We ran a mean-field microkinetic model on r²SCAN+rVV10//rev-vdW-DF2 (worse than guessing on published processes) on thermal ALD of Rh on Rh(111) from Rh(Me-amd)(CO)2, then O3 (doses: 10 Pa for 2 s then 100 Pa for 10 s, with 5 s purges, Me-amd: N,N'-dimethylacetamidinate) (remark: this model missed its lab check; the model has no sink for the precursor's carbon, so any that stays limits growth; the slab's lower magnetic state isn't used; no growth of Rh, with solid RhO2 favoured; that may be false, as this functional puts deposition too far uphill) and found that its net growth per cycle (GPC) of Rh at 100 °C is 0.00 atoms/nm² and its net growth per cycle (GPC) of Rh at 200 °C is 0.00 atoms/nm².
When the Rh(acac)3/Si3H8 thermal ALD process for RhSi on Si-terminated RhSi(011) (MnP structure, b < a < c) (doses: 10 Pa for 2 s then 100 Pa for 10 s, with 5 s purges, acac: acetylacetonate) is calculated with a mean-field microkinetic model on r²SCAN+rVV10//rev-vdW-DF2 (worse than guessing on published processes) (remark: this model missed its lab check; growth from the precursor alone may be false; the model has no sink for the precursor's carbon, so any that stays limits growth; self-limited growth, with solid SiO2 favoured), the net growth per cycle (GPC) of Rh at 400 °C is 0.27 atoms/nm² and the net growth per cycle (GPC) of Si at 400 °C is 0.35 atoms/nm².